DFT results

Compound; Space group; Case; Method; Remark; Result
SnSi3; Pmma; -3% uniaxial deformation along [001], cell otherwise fixed; DFT-PBEsol; -; "density of states within about 0.2 eV of the Fermi energy 0.139 states/eV per atom; total energy per atom referenced to zero strain 7.823 meV/atom; uniaxial stress (+ tensile, − compressive) -3.579 GPa"
Rb2HgF5; P4/mmm; -; DFT-PBEsol; -; "density of states within about 0.2 eV of the Fermi energy 0.708 states/eV per atom; elastic stiffness constant C11 24.92 GPa; elastic stiffness constant C12 5.39 GPa; elastic stiffness constant C13 14.44 GPa; elastic stiffness constant C33 48.77 GPa; elastic stiffness constant C44 0.16 GPa"
CoSi2; I4/mcm; -; optB88-vdW; -; density of states within about 0.2 eV of the Fermi energy 0.352 states/eV per atom
InSb (indium antimonide); I4/m; -; HISS; -; density of states within about 0.2 eV of the Fermi energy 0.420 states/eV per atom
TaNbPd2; P4/mmm; -; DFT-r2SCAN; -; "density of states within about 0.2 eV of the Fermi energy 0.760 states/eV per atom; direction-averaged Drude plasma frequency 6.427 eV; intraband plasma frequency ωp (E ∥ ab) 6.319 eV; intraband plasma frequency ωp (E ∥ c) 6.638 eV; product of resistivity and electron mean free path, averaged over directions 7.300 10⁻¹⁶ Ω m²; ρ0λ within the basal plane 7.371 10⁻¹⁶ Ω m²"
CoPdNi4; Cmmm; (001) in-plane biaxial strain of +0.75%; DFT-PBEsol; -; "density of states within about 0.2 eV of the Fermi energy 1.379 states/eV per atom; spin polarization near the Fermi level -79.14 %; largest local spin magnetic moment μ_spin 1.860 μ_B; total energy per atom referenced to zero strain 1.107 meV/atom; average in-plane stress (σxx + σyy)/2 (tensile > 0) 2.033 GPa"
MoRh2Zn; Pmmm; -; DFT-r2SCAN; -; "density of states within about 0.2 eV of the Fermi energy 0.639 states/eV per atom; mean magnitude of the group velocity on the Fermi surface 4.899 10⁵ m/s; direction-averaged Drude plasma frequency 5.936 eV; product of resistivity and electron mean free path, averaged over directions 8.135 10⁻¹⁶ Ω m²"
YbHgSn; P63mc; +2% biaxial strain parallel to (0001), zero out-of-plane strain; DFT-HSE06; doubtful; density of states within about 0.2 eV of the Fermi energy 0.125 states/eV per atom
Ta4Au; I4/m; -; optB86b-vdW; -; density of states within about 0.2 eV of the Fermi energy 0.864 states/eV per atom
Sc2RuPd; P4/mmm; on the lattice of Sc2RuNi; AM05; -; density of states within about 0.2 eV of the Fermi energy 0.312 states/eV per atom
rock-salt ScN; Fm-3m; +4.5% uniaxial strain along [111], other dimensions held; DFT-PBEsol; -; "density of states within about 0.2 eV of the Fermi energy 0.031 states/eV per atom; total energy per atom referenced to zero strain 29.47 meV/atom; uniaxial stress (+ tensile, − compressive) 18.75 GPa"
Zr2Ru; P-3m1; -; DFT-r2SCAN; -; density of states within about 0.2 eV of the Fermi energy 1.136 states/eV per atom
RuRh; P-6m2; -; LAK; -; "density of states within about 0.2 eV of the Fermi energy 1.178 states/eV per atom; mean magnitude of the group velocity on the Fermi surface 4.407 10⁵ m/s"
V4Au2CN; P-3m1; -; N12; -; density of states within about 0.2 eV of the Fermi energy 0.624 states/eV per atom
Pd5InP; P4/mmm; on the lattice of Ni5InP; r²SCAN+rVV10; -; density of states within about 0.2 eV of the Fermi energy 0.101 states/eV per atom
In2BNP2; Cm; fixed Ga2BNP2 cell; DFT-PBEsol; -; density of states within about 0.2 eV of the Fermi energy 0.064 states/eV per atom